First-principles data

compound, symmetry, functional, volume per atom [Å3/atom]
orthorhombic InNbO3, Pca21, r²SCAN, 15.0